a-As₀.₀₅Te₀.₉S₀.₀₅ by r²SCAN+rVV10 (remark: a learned potential made the glass) → mass density ρm 5.586 g/cc, Young's modulus 18.7 GPa, average atomic coordination 2.29, average bond length d_avg 2.797 Å, formation energy per atom 0.117 eV per atom
a-Sn₀.₅₆Mg₀.₂₁Ga₀.₁₆In₀.₀₇O₁.₆₈ by r²SCAN+rVV10 (remark: a learned potential made the glass) → mass density ρm 5.983 g/cc, Young's modulus 135 GPa, ⟨CN_cation⟩ 5.56, average bond length d_avg 2.048 Å, formation energy per atom -2.00 eV per atom
amorphous Hf93Ge7 oxide by r²SCAN+rVV10 (remark: a learned potential made the glass) → mass density ρm 8.997 g/cc, Young's modulus 133 GPa, ⟨CN_cation⟩ 6.16, average bond length d_avg 2.086 Å, formation energy per atom -3.58 eV per atom
amorphous hafnium aluminum oxynitride (Al/(Hf+Al) = 0.42, N/(N+O) = 0.5) by r²SCAN+rVV10 (remark: a learned potential made the glass) → mass density ρm 7.692 g/cc, Young's modulus 172 GPa, ⟨CN_cation⟩ 5.16, average bond length d_avg 2.037 Å, formation energy per atom -2.50 eV per atom
a-Zr₀.₆₄Si₀.₃₆O₂ by r²SCAN+rVV10 (remark: a learned potential made the glass) → mass density ρm 4.367 g/cc, Young's modulus 112 GPa, ⟨CN_cation⟩ 5.51, average bond length d_avg 2.002 Å, formation energy per atom -3.38 eV per atom
a-Ge₀.₁₉Se₀.₅₄S₀.₂₇ by r²SCAN+rVV10 (remark: a learned potential made the glass) → mass density ρm 3.654 g/cc, Young's modulus 12.3 GPa, average atomic coordination 2.38, average bond length d_avg 2.307 Å, formation energy per atom -0.103 eV per atom
a-Si₀.₃₁Te₀.₆Se₀.₀₉ by r²SCAN+rVV10 (remark: a learned potential made the glass) → mass density ρm 4.321 g/cc, Young's modulus 15.8 GPa, average atomic coordination 2.64, average bond length d_avg 2.521 Å, formation energy per atom -0.0361 eV per atom
amorphous Hf43Al33Ti24 oxide by r²SCAN+rVV10 (remark: a learned potential made the glass) → mass density ρm 6.344 g/cc, Young's modulus 144 GPa, ⟨CN_cation⟩ 5.62, average bond length d_avg 1.980 Å, formation energy per atom -3.45 eV per atom
amorphous Al56Si44 oxynitride with 34% N by a learned potential → ρ_mass 2.822 g/cc, number density 83.98 atoms/nm³, ⟨CN_cation⟩ 4.173
a-Hf₀.₄₉Sc₀.₃₅La₀.₁₆O₁.₇₅ by r²SCAN+rVV10 (remark: a learned potential made the glass) → mass density ρm 7.134 g/cc, Young's modulus 120 GPa, ⟨CN_cation⟩ 6.30, average bond length d_avg 2.179 Å, formation energy per atom -3.77 eV per atom
amorphous Co70B22W8 by r2SCAN (remark: a learned potential made the glass) → mass density ρm 9.650 g/cc, average atomic coordination 12.1, average bond length d_avg 2.420 Å, formation energy per atom 0.0662 eV per atom
amorphous Sn57Zn24In11Hf8 oxide by r²SCAN+rVV10 (remark: a learned potential made the glass) → mass density ρm 6.723 g/cc, Young's modulus 129 GPa, ⟨CN_cation⟩ 5.56, average bond length d_avg 2.068 Å, formation energy per atom -1.90 eV per atom
amorphous Ni73Si22Al5 by r2SCAN (remark: a learned potential made the glass) → mass density ρm 7.651 g/cc, average atomic coordination 12.0, average bond length d_avg 2.473 Å, formation energy per atom -0.340 eV per atom
amorphous Ge23Te48Se29 by r²SCAN+rVV10 (remark: a learned potential made the glass) → mass density ρm 4.971 g/cc, Young's modulus 16.8 GPa, average atomic coordination 2.51, average bond length d_avg 2.564 Å, formation energy per atom -0.0333 eV per atom
amorphous zirconium hafnium lutetium oxynitride (Hf/(Zr+Hf+Lu) = 0.34, Lu/(Zr+Hf+Lu) = 0.31, N/(N+O) = 0.49) by r²SCAN+rVV10 (remark: a learned potential made the glass) → mass density ρm 8.403 g/cc, Young's modulus 149 GPa, ⟨CN_cation⟩ 5.76, average bond length d_avg 2.185 Å, formation energy per atom -2.71 eV per atom
a-Ni₀.₇₃P₀.₁₈N₀.₀₉ by r2SCAN (remark: a learned potential made the glass) → mass density ρm 7.702 g/cc, average atomic coordination 10.9, average bond length d_avg 2.430 Å, formation energy per atom -0.197 eV per atom
a-Al₀.₆₁Si₀.₃₄Ti₀.₀₅O₁.₇ by r²SCAN+rVV10 (remark: a learned potential made the glass) → mass density ρm 2.889 g/cc, Young's modulus 118 GPa, ⟨CN_cation⟩ 4.36, average bond length d_avg 1.754 Å, formation energy per atom -3.10 eV per atom
amorphous Ge27Si22Se27Te24 by r²SCAN+rVV10 (remark: a learned potential made the glass) → mass density ρm 4.394 g/cc, Young's modulus 27.5 GPa, average atomic coordination 2.97, average bond length d_avg 2.490 Å, formation energy per atom -0.0815 eV per atom
a-Ge–As–Te (40 at.% Ge, 10 at.% As and 50 at.% Te) by r²SCAN+rVV10 (remark: a learned potential made the glass) → mass density ρm 5.417 g/cc, Young's modulus 27.7 GPa, average atomic coordination 2.95, average bond length d_avg 2.672 Å, formation energy per atom 0.0654 eV per atom
Fe₀.₅₇Ta₀.₁₈Si₀.₁P₀.₁₅ amorphous alloy by r2SCAN (remark: a learned potential made the glass) → mass density ρm 9.293 g/cc, average atomic coordination 12.0, average bond length d_avg 2.630 Å, formation energy per atom -0.167 eV per atom
amorphous aluminum silicon oxynitride (Si/(Al+Si) = 0.45, N/(N+O) = 0.42) by r²SCAN+rVV10 (remark: a learned potential made the glass) → mass density ρm 2.981 g/cc, Young's modulus 180 GPa, ⟨CN_cation⟩ 4.23, average bond length d_avg 1.782 Å, formation energy per atom -2.25 eV per atom
Co₀.₆₃Y₀.₂₅Mo₀.₁₂ amorphous alloy by r2SCAN (remark: a learned potential made the glass) → mass density ρm 7.270 g/cc, average atomic coordination 11.9, average bond length d_avg 2.812 Å, formation energy per atom 0.0967 eV per atom
a-Zr₀.₁₃Te₀.₈₇O₂ by r²SCAN+rVV10 (remark: a learned potential made the glass) → mass density ρm 5.430 g/cc, Young's modulus 44.9 GPa, ⟨CN_cation⟩ 4.28, average bond length d_avg 1.993 Å, formation energy per atom -1.42 eV per atom
a-Sn₀.₆₈In₀.₁₆Zn₀.₁₆Ox by r²SCAN+rVV10 (remark: a learned potential made the glass) → mass density ρm 6.506 g/cc, Young's modulus 118 GPa, ⟨CN_cation⟩ 5.68, average bond length d_avg 2.078 Å, formation energy per atom -1.74 eV per atom